Simulation summary

DFT (PBE) run on hexagonal MnNiGe (space group P6₃/mmc, No. 194) finished: magnetic moment = 0.99 μB/atom